We ran HSE06-D3(BJ)//r2SCAN+rVV10 with a CCSD(T) cluster correction on the etch step (*N)2(*NH)GeF + HF(g) → (*N)2GeF2···*NH2 (HF adding across the Ge-N back bond (to *NH); Ge in place of the reacting Si atom) on β-Si3N4(0001) slab capped with 6.0 NH2/nm² and 6.0 NH/nm² (computational cell spanning 1.50 nm² in the surface plane) (remark: not checked against measurements) and found that its adsorption energy E_ads before reaction (negative = exothermic) is -0.71 eV and its E_rxn (product minus isolated reactants) is 0.12 eV.
We ran HSE06-D3(BJ)//r2SCAN+rVV10 on the reaction AsH3(g) → AsH2* + H* (dissociative adsorption) at the two atoms of the upper terrace's last dimer (bare Si and bare Si) on clean, stepped (001) surface of silicon (2×1, SB steps, rebonded edge) (cell cross-section 4.73 nm² parallel to the surface) (remark: not checked against measurements; the steps were kept buckled, though a level form with spins is lower in some methods) and found that its E_ads before reaction (negative = bound) is -1.01 eV and its energy change on going from the separated reactants to the product is -2.49 eV.
We ran RPBE//r2SCAN+rVV10 on the reaction SiH2Cl2(g) → SiH2Cl* + Cl* (dissociative adsorption; SiH2Cl goes to the Ge atom and Cl to the Si atom) at the two atoms of one dimer (bare Si and bare Ge) on otherwise H-covered Si0.5Ge0.5(001)-2×1, strained to the lattice of Si (−2.0%) (2.36 nm² cell) (remark: not checked against measurements; one random arrangement of the alloy) and found that its E_ads before reaction (negative = bound) is 0.12 eV and its energy change on going from the separated reactants to the product is -1.21 eV.
When the etch step Br2(g) → Br (on 1 O) + Br (on 1 Ti) (Br2 breaking its Br-Br bond) on (110) face of rutile TiO2 without adsorbates (simulation cell with a 1.15 nm² cross-section parallel to the surface) is calculated with rev-vdW-DF2//r2SCAN+rVV10 (remark: not checked against measurements; sensitive to the slab's thickness), the E_ads before reaction (negative = bound) is -0.56 eV and the energy change from the separated reactants to the product is -0.23 eV.
We ran r2SCAN+rVV10 on the reaction O-H* + HfCl4 → O-HfCl3* + HCl (first ligand exchange) on hydroxylated α-Al2O3(1-102), with 4.1 terminal OH and 4.1 bridging OH per nm² (cell cross-section 1.22 nm² parallel to the surface) (remark: not checked against measurements) and found that its E_ads before reaction (negative = bound) is -3.04 eV, its energy of the separated products relative to the separated reactants is -1.90 eV, its energy change from the separated reactants to the separated products, at the energetically preferred site found is -2.06 eV, its energy of the adsorbed products relative to the separated reactants, before desorption is -2.27 eV and its energy required to desorb the gaseous product is 0.37 eV.
When the reaction O-H* + HfCl4 → O-HfCl3* + HCl (first ligand exchange) on a-SiO2 with 4.1 OH/nm² (cell cross-section 1.45 nm² parallel to the surface) is calculated with rev-vdW-DF2//r2SCAN+rVV10 (remark: not checked against measurements; one patch of a glass that a learned potential made; the reference surface relaxed to a lower form), the E_ads before reaction (negative = bound) is -1.02 eV, the energy of the separated products relative to the separated reactants is -0.41 eV, the energy of the adsorbed products relative to the separated reactants, before desorption is -0.70 eV and the energy required to desorb the gaseous product is 0.29 eV.
We ran r2SCAN+rVV10 on the reaction N-H* + TiCl4 → N-TiCl3* + HCl (first ligand exchange) on AlN(10-10) with full NH2 coverage of the surface Al sites and full H coverage of the surface N sites (one per site) (cell cross-section 0.93 nm² parallel to the surface) (remark: not checked against measurements) and found that its E_ads before reaction (negative = bound) is -1.65 eV.
When the reaction Ga(CH3)3(g) → Ga(CH3)2* + CH3* (dissociative adsorption; Ga(CH3)2 goes to the As atom and CH3 to the Ga atom) at the two atoms of one dimer (bare Ga and bare As) on bare GaAs(001)-c(4×4)α (at the center dimer of a dimer block, 1.28 nm² supercell) is calculated with RPBE//r2SCAN+rVV10 (remark: not checked against measurements), the E_ads before reaction (negative = bound) is 0.16 eV and the energy change on going from the separated reactants to the product is -0.35 eV.
We ran ωB97M-V//r2SCAN+rVV10 on the reaction SiMe3(NMe2) → SiMe3* + NMe2* (dissociative adsorption) on bare monoclinic HfO2(-111) (cell cross-section 1.31 nm² parallel to the surface) (remark: not checked against measurements) and found that its E_ads before reaction (negative = bound) is -1.51 eV, its energy change on going from the separated reactants to the product is -1.59 eV and its reaction energy ΔE, separated reactants → product, at the most favorable site found is -2.10 eV.
We ran rev-vdW-DF2//r2SCAN+rVV10 on the reaction O-AlMeCl* + H2O → O-AlCl(OH)* + CH4 (co-reactant's ligand exchange; following O-H* + AlMe2Cl → O-AlMeCl* + CH4; the grafted Al is bonded to one O and one OH of the surface) on a-InGaZnO4 with 6.9 OH/nm² (cell cross-section 1.16 nm² parallel to the surface) (remark: not checked against measurements; one patch of a glass that a learned potential made) and found that its E_ads before reaction (negative = bound) is -0.78 eV.
We ran ωB97M-V//r2SCAN+rVV10 on the reaction Ge-H* + HfCl4 → Ge-HfCl3* + HCl (ligand exchange on a hydrogen-ended surface) on H-terminated Ge(100)-(2×1) with one H per dimer atom (cell cross-section 1.28 nm² parallel to the surface) (remark: not checked against measurements) and found that its E_ads before reaction (negative = bound) is -0.67 eV, its energy of the separated products relative to the separated reactants is 1.12 eV, its energy of the adsorbed products relative to the separated reactants, before desorption is 0.72 eV and its energy required to desorb the gaseous product is 0.40 eV.
We ran RPBE//r2SCAN+rVV10 on the reaction H2O(g) → OH* + H* (dissociative adsorption; OH goes to the In atom and H to the P atom) at two top atoms that surface each other across a trough (bare In and bare P) on clean InP(110) slab (calculated in a cell of 1.47 square nanometers) (remark: not checked against measurements) and found that its adsorption energy E_ads of the reactant (negative = exothermic) is -0.48 eV and its relative energy of the product (non-interacting reactants taken as zero) is 0.17 eV.